{"compound": "lead bismuth fluoride Pb2BiF7", "space_group": "I4", "system": "element: F, temperature: 800, vacancies: 4", "method": "PET-MAD corrected by r2SCAN, by classical dynamics", "log₁₀ of the fluorine self-diffusion coefficient (or its upper limit) from molecular dynamics with a DFT-corrected interatomic potential at 800 K with 4% of F sites vacant [cm²/s]": -5.45, "log σ_ion (or upper bound) for F from DFT-corrected MLIP MD at T = 800 K and 4% F-site vacancy concentration [S/cm]": -0.40}